Simulation summary

r2SCAN+SOC run on Lu2NBi [P4/nmm], at 8 GPa finished: atomic volume = 20.0 Å3/atom
rev-vdW-DF2 run on MoReS4 [P-6m2] finished: density = 6.429 g cm⁻³, ⟨d_NN⟩ = 2.408 Å, unit-cell edge length a = 3.175 Å, unit-cell parameter c = 12.15 Å, S-site bond length averaged over the 3 nearest neighbours = 2.408 Å